Calculated properties

Zn$_{3}$STe$_{2}$ (space group I$\bar{4}$m2)
functional: DFT-PBE
bulk modulus B$_{0}$: 51 GPa

ordered CdS$_{0.75}$Te$_{0.25}$ (space group Pmm2)
functional: PET-OMat-S (machine-learned potential)
bulk modulus B$_{0}$: 47 GPa

SrCa$_{2}$PbO (space group P4/mmm)
functional: PBE+D3(BJ)
bulk modulus B$_{0}$: 52 GPa

Al (space group Fm$\bar{3}$m)
functional: PET-MAD-S 1.6 (machine-learned potential)
bulk modulus B$_{0}$: 83 GPa
lab value: bulk modulus = 76 GPa (fcc)

Zn6Se2STe3 (space group P31m)
functional: WC
bulk modulus B$_{0}$: 66 GPa

ordered Mg$_{0.25}$Cd$_{0.5}$Zn$_{0.25}$Te$_{0.25}$Se$_{0.75}$ (space group P1)
functional: DFT-PBEsol
bulk modulus B$_{0}$: 50 GPa

Zr$_{3}$SnO$_{8}$ (space group R$\bar{3}$)
functional: r²SCAN+rVV10
bulk modulus B$_{0}$: 245 GPa

ScIn$_{2}$Ga$_{3}$N$_{6}$ (space group Cm)
functional: DFT-PBE
bulk modulus B$_{0}$: 145 GPa